* the gas-phase reaction Y(OSiMe3)3 → Y(OSiMe3)2 + OSiMe3: PBE0-D3(BJ) length of the Y-O bond to the dissociating ligand before dissociation 2.042 Å, total Wiberg-Mayer bond order to the leaving ligand 0.85, relaxed force constant of the cleaved bond, before cleavage 273 N/m, Q_Bader(L), L = leaving ligand, reactant geometry -0.76 e, De (frozen fragment geometries) 534 kJ mol⁻¹
* gas-phase reaction Y(OiPr)3 → Y(OiPr)2 + OiPr: PBE0-D3(BJ) length of the Y-O bond to the dissociating ligand before dissociation 2.026 Å, total Wiberg-Mayer bond order to the leaving ligand 0.89, relaxed force constant of the cleaved bond, before cleavage 291 N/m, Q_Bader(L), L = leaving ligand, reactant geometry -0.75 e, De (frozen fragment geometries) 459 kJ mol⁻¹